DFT results

compound  space group  system  theory  remark  result
Zn$_3$MgS$_4$  P3m1, No. 156  under biaxial strain of +2% in the (0001) plane  PBEsol  -  energy relative to the unstrained cell 6.290 meV/atom; mean in-plane stress, positive in tension 2.580 GPa
SnGeO$_4$  Pmn2$_1$, No. 31  under biaxial strain of +2% in the (010) plane  PET-OMat-S (machine-learned potential)  -  energy relative to the unstrained cell 8.108 meV/atom; mean in-plane stress, positive in tension 5.579 GPa
WC-type NbN  -  biaxially strained by +2% in the (0001) plane, cell otherwise fixed  PET-MAD-S 1.6 (machine-learned potential)  -  energy relative to the unstrained cell 17.25 meV/atom; mean in-plane stress, positive in tension 12.55 GPa
VTaNb$_4$C$_2$N$_4$  Cm, No. 8  uniaxially strained by +1% along [100]  PET-OMat-S (machine-learned potential)  -  energy relative to the unstrained cell 1.815 meV/atom; uniaxial stress, positive in tension 5.027 GPa
In$_3$SbP$_2$  I-4m2, No. 119  biaxially strained by -1.5% in the (110) plane, cell otherwise fixed  LDA  doubtful: it includes the strain energy of another functional's geometry  energy relative to the unstrained cell -16.43 meV/atom
Sb  -  sheet, +2% equibiaxial in-plane strain  MS2  -  energy relative to the unstrained cell 8.197 meV/atom; mean in-plane stress, positive in tension 1.218 N/m
ilmenite-type MnSnO3  R-3  +1.5% uniaxial strain along [1-100]  rigid-ion Morse (force field)  -  energy relative to the unstrained cell 1.705 meV/atom; uniaxial stress, positive in tension 2.988 GPa
LaKSi$_4$  Pmmm, No. 47  under biaxial strain of +3% in the (100) plane  PBE  doubtful  energy relative to the unstrained cell 9.311 meV/atom
SrBaO$_2$  R-3m, No. 166  under biaxial strain of -1.2% in the (11-20) plane  PET-OMat-S (machine-learned potential)  -  energy relative to the unstrained cell 2.734 meV/atom; mean in-plane stress, positive in tension -1.844 GPa
ZnO  F-43m, No. 216  [111] axis strained by +1.6%, remaining dimensions unchanged  rigid-ion Morse (force field)  -  energy relative to the unstrained cell 2.258 meV/atom; uniaxial stress, positive in tension 3.861 GPa
Zn$_5$Mg$_2$O$_7$  Cm, No. 8  biaxially strained by +2.4% in the (001) plane, cell otherwise fixed  rigid-ion Morse (force field)  -  energy relative to the unstrained cell 12.84 meV/atom; mean in-plane stress, positive in tension 6.893 GPa
PdAuSn8  C222  -0.8% biaxial strain in the (010) plane  PBEsol  doubtful  energy relative to the unstrained cell 1.202 meV/atom